{"compound": "La₆As₃P₂Se", "space_group": "C2/m", "method": "r2SCAN+rVV10", "formation energy [eV/atom]": -1.94}
{"compound": "BaYBi", "space_group": "I4/mmm", "method": "r2SCAN+rVV10", "site moments (Ba) [μB]": 0.10, "site moments (Y) [μB]": 0.42, "site moments (Bi) [μB]": -0.03}